First-principles data

* ilmenite-type KSbO3: r²SCAN electron band mass 0.48 m0
* orthorhombic SrTm2S4 (space group Pnma): r²SCAN, without spin-orbit coupling, over all directions electron band mass 0.50 m0
* double perovskite Sr2MgUO6: HSE06 with spin-orbit coupling where it matters, over all directions (remark: or more) electron band mass 50.00 m0
* monoclinic Bi2Zr4O11 (space group C2/c): HSE06 with spin-orbit coupling where it matters, over all directions electron band mass 1.13 m0
* tetragonal In2TeS2 (space group I4_1md): r²SCAN+rVV10, without spin-orbit coupling, over all directions electron band mass 0.25 m0
* orthorhombic ZnBeO2 (space group Pna2_1): HSE06 with spin-orbit coupling where it matters, over all directions electron band mass 0.41 m0
* NaScHfO4 (space group Pmc21): r²SCAN+rVV10 electron band mass 1.48 m0
* orthorhombic ZnBe2Se3 (space group Fdd2): r²SCAN+rVV10 electron band mass 0.38 m0